Compound  System  Functional  Remark  Result
β-trisilicon tetranitride  C-vacancy pair (CSi–VN), on N bonded to 3 Si at 1.73 Å on average, magnetization 1 μB per cell at charge +2 and 0 μB per cell at charge +1  HISS  one charge is never the lowest (negative U); such values missed their lab check  emission width at 0 K (electron capture at charge +2) 0.68 eV
OH-covered wurtzite ZnO(0001) with 5.6 bridging OH groups per nm²  reaction O-In(acac)2* + H2O → O-In(OH)(acac)* + Hacac (co-reactant's ligand exchange; following O-H* + In(acac)3 → O-In(acac)2* + Hacac; the grafted In is bonded to one O and one OH of the surface), slab model with a 1.08 nm² lateral cell  HSE06-D3(BJ)//r²SCAN+rVV10  r2SCAN+rVV10 missed its lab check on barriers; a lower path may exist; the polar slab has an unscreened field  activation barrier (from an intermediate) 1.03 eV; transition-state energy (relative to the separated reactants) -0.08 eV; reverse barrier (from an intermediate) 1.00 eV; overall barrier (largest rise from any state to a later one, desorption included) 1.88 eV
the reaction Si3H8* → SiH3SiH2* + SiH3* on Co/Si-terminated CoSi(100) precovered with 1.3 iPr-amd per nm²  1.56 nm² cell, iPr-amd: N,N'-diisopropylacetamidinate  RPBE//rev-vdW-DF2  an adsorbate has partly split; an adsorbed state may be short-lived; it may split as it lands  activation barrier from the adsorbed reactant 0.46 eV
O_i in a-In-Ga-Zn-O (In:Ga:Zn = 2:3:1)  site-averaged  HSE06 + transition-state theory with r²SCAN prefactors  a learned potential made the glass; not checked against measurements; it may sooner change its charge at some sites; a lower hop is often missed  log10 of the lowest-barrier hop's rate per second (charge -2, the spare oxide ion moves on, at 100 °C) 1.4; log10 of the lowest-barrier hop's rate per second (charge -2, the spare oxide ion moves on, at 250 °C) 4.7; log10 of the lowest-barrier hop's rate per second (charge -2, the spare oxide ion moves on, at 400 °C) 6.5